Q: What does r2SCAN+rVV10 give for SrIn2I8 (space group No. 12) (remark: the crystal is unstable)?
A: The energy to give off solid I is 0.57 eV per I atom.